Simulation summary

crystal	symmetry	system	functional	remark	result
diffusion of the pair of substitutional S and a vacancy on Sc sites along the Σ5 (210)[001] symmetric tilt grain boundary in L12 Al3Sc	-	-	RPBE	not checked against measurements; a path might leave an antisite behind; a lower path may exist	migration barrier (along [1-20]) 1.94 eV
TiTaN₂	I4₁/amd, no. 141	vacancy-mediated migration of Zn, ordered compound, not a random alloy, X_N–V_N pair (X = migrating atom)	RPBE on r2SCAN geometries	not checked against measurements; activation energies built on it missed their lab check	migration barrier (along [010]) 2.48 eV; upper bound on the migration barrier (in all three dimensions) 2.49 eV; top of the highest hop in which the guest moves (above the lowest guest-vacancy pair) 1.67 eV
diffusion of the pair of substitutional Al and a vacancy on Si sites in bulk fluorite NiSi2	-	-	RPBE	not checked against measurements	migration barrier 1.26 eV
TaN	P6̄2m, no. 189	vacancy-mediated migration of Si, replacing tantalum, with a tantalum-site vacancy as its partner	optB86b-vdW on r2SCAN geometries	not checked against measurements; activation energies built on it missed their lab check	migration barrier (along [001]) 3.81 eV; upper bound on the migration barrier (in all three dimensions) 5.09 eV; top of the highest hop in which the guest moves (above the lowest guest-vacancy pair) 3.79 eV